Calculated properties

crystal & system & functional & remark & infrared intensity (per cell, field normal to the surface) [km/mol] \\
\hline
OH-terminated α-cristobalite SiO$_{2}$(101) with 4.9 single Si-OH groups per nm² & band of the Hf-N stretch of N bonded to two C and Hf (mixed with the rock of CH3 bonded to N; 2 modes per cell) at the reacting site after the step Hf-O-H* + Hf(NMe2)4 → Hf-O-Hf(NMe2)3* + HNMe2 (earlier: HfCl4 binds at O-H and loses Cl as HCl, then H2O replaces the grafted group's Cl with OH, releasing HCl (three times)), simulation cell of 1.6 nm² & rev-vdW-DF2 & not checked against measurements; the product may have lower forms & 74 \\